| crystal | symmetry | case | experimental value | method | remark | energy of formation [eV/atom] |
|---|---|---|---|---|---|---|
| monoclinic SnGeSb4Te8 | Cm | nanosheet, layer number N = 1 | - | MACE-MPA-0+D3(BJ) (machine-learned potential) | - | -0.1 |
| trigonal Hf3TaNb2N6 | P3m1 | - | - | r2SCAN+D3(BJ)-ATM | - | -1.6 |
| TlGaSeTe | R3m | sheet, 1 layer | - | LDA | doubtful: it includes the strain energy of another functional's geometry | -0.1 |
| zinc telluride (ZnTe) | - | - | formation enthalpy -117.57 kJ/mol | LDA | doubtful: it includes the strain energy of another functional's geometry | -0.4 |